Calculated properties

r2SCAN meta-GGA run on RuSi (Pm-3m), S trapped at a vacancy of Ru, S next to 6 Si and 2 Ru (remark: not checked against measurements; the small cell strains the interstitial, raising its energy) finished: binding energy of interstitial S to the vacancy (positive if they attract, without zero-point energy) = 3.53 eV, binding energy of interstitial S to the vacancy (positive if they attract, with zero-point energy) = 3.55 eV
PBEsol on rescaled r2SCAN geometries run on CoAl (Pm-3m), S trapped at a vacancy of Co, S next to 8 Al and 6 Co (remark: not checked against measurements; run without spin, though r2SCAN would give the crystal moments; the small cell strains the interstitial, raising its energy) finished: binding energy of interstitial S to the vacancy (positive if they attract, without zero-point energy) = 3.39 eV, binding energy of interstitial S to the vacancy (positive if they attract, with zero-point energy from r2SCAN) = 3.44 eV